crystal  symmetry  theory  remark  energy per atom referenced to the Pm-ordered phase with 30% unlike pairs [meV atom⁻¹]
HfTi3Si4  P21/m  WC  doubtful: it includes the strain energy of another functional's geometry  2.923